[DFT (r2SCAN)] Sc2Pd5Ge (space group Pbam): Drude plasma energy ħΩ_p = 2.90 eV, square root of the mean-square Fermi velocity = 2.99 ×10⁵ m/s, ρ_0λ product = 18.7 ×10⁻¹⁶ Ω m², minimum plasma energy ħω_p = 2.56 eV, Drude plasma energy (maximum over directions) = 3.06 eV, product of bulk resistivity and mean free path (ρ_0λ) along the optimal axis = 16.8 ×10⁻¹⁶ Ω m²
[r2SCAN+rVV10] C10H8N2O (space group P-1): average Bader volume of C = 9.8 Å3, average Bader volume of H = 6.0 Å3, average Bader volume of O = 14.0 Å3, average Bader volume of N = 22.3 Å3
[r2SCAN+rVV10] Tl2AuInBr6 (space group P1): formation energy relative to the convex hull = 36 meV per atom, energy of cohesion = 2.80 eV per atom, crystallographic density D_x = 6.44 g/cm^3, DFT+SOC formation energy = -0.751 eV per atom
[r2SCAN+U+rVV10] Cs3CdMn2Cl9 (space group P-3m1): average Bader volume of Cs = 35.1 Å3, average Bader volume of Cd = 15.4 Å3, average Bader volume of Mn = 11.2 Å3, average Bader volume of Cl = 29.1 Å3
[DFT (r2SCAN)] BaAuIn4 (space group Cmcm): minimum Au–In interatomic distance = 2.77 Å, nearest-neighbour In–In distance = 3.02 Å, minimum Ba–In interatomic distance = 3.37 Å
[DFT (r2SCAN)] YMg2Au4Sn (space group R-3m): Re ε_r at 633 nm wavelength = -8.5, ε_2 at 633 nm = 22
[DFT (r2SCAN)] Ti2CrGa (space group P4/mmm): avg. Im ε_inter for λ from 800 to 2500 nm = 28
[r2SCAN+rVV10] NpBr2Cl3 (space group Imm2): valence-band separation E_v1 − E_v2 within the VBM spin channel = 0.00 eV